DFT results

CaAs₂S₄ (space group P1) by r2SCAN+rVV10 (remark: without LO-TO splitting) → ω_max(Γ) 413 cm-1
Co₂FeF₆ (space group P4₂/mnm), at a temperature of 300 K by r2SCAN+U → a-axis lattice thermal conductivity 7.3 W/mK, κph ∥ b 7.3 W/mK, κph ∥ c 10 W/mK
Zn₃In₂Se₆ (space group R3), at a temperature of 600 K by r2SCAN+rVV10 → median mean free path of heat-carrying phonons 50 nm, median speed of heat-carrying phonons 1.8 km/s, median heat-carrier lifetime 27 ps
BaSr₃Sb₂O (space group I4mm), conduction-band electrons by r2SCAN + SOC (remark: The undoped crystal's own electrons and holes change the coefficient by 10 μV/K or more up to 10¹⁸ per cm³ at 900 K, and the second set's often at heavier doping and lower temperature too. Those values hang on the gap, and on giving electrons and holes the same relaxation time. r2SCAN usually makes a gap too narrow. HSE06 gives these bands a gap of 1.13 eV) → Seebeck coefficient at 600 K and a carrier concentration of 1e+18 cm⁻³ -433 uV/K, Seebeck coefficient at 600 K and a carrier concentration of 1e+19 cm⁻³ -241 uV/K, Seebeck coefficient at 600 K and a carrier concentration of 1e+20 cm⁻³ -90 uV/K
BaSrF4 (space group I41/amd) by r2SCAN → rms vibrational amplitude of barium in the c direction at 298 K 0.089 angstrom, rms displacement of Ba perpendicular to c at 298 K 0.086 angstrom, rms vibrational amplitude of strontium in the c direction at 298 K 0.087 angstrom, rms displacement of Sr perpendicular to c at 298 K 0.087 angstrom, rms vibrational amplitude of fluorine in the c direction at 298 K 0.109 angstrom, rms displacement of F perpendicular to c at 298 K 0.108 angstrom
KPrF₄ (space group Pnma) by r2SCAN → square root of the a-axis mean-square displacement of F at 298 K 0.105 angstrom, rms vibrational amplitude of F in the b direction at 298 K 0.100 angstrom, rms vibrational amplitude of fluorine in the c direction at 298 K 0.105 angstrom
Ca₂CrNbO₆ (space group P2₁/c), XPS Ca 2p signal, reference: calcium, in space group 225 by r2SCAN → core-level binding energy referenced to the VBM 345.23 eV, core-level binding energy shift -0.97 eV, initial-state core-level shift -3.27 eV, relaxation contribution to the binding energy shift 2.30 eV
ZrSe₂S (space group P2₁/m), conduction-band electrons by r2SCAN + SOC (remark: The undoped crystal's own electrons and holes change the coefficient by 10 μV/K or more up to 10¹⁹ per cm³ at 900 K, and the second set's often at heavier doping and lower temperature too. Those values hang on the gap, and on giving electrons and holes the same relaxation time. r2SCAN usually makes a gap too narrow. HSE06 gives these bands a gap of 1.25 eV) → maximum PF/τ at 600 K with a Seebeck coefficient of at least 100 μV/K in magnitude 71 ×10¹⁰ W/(m K² s)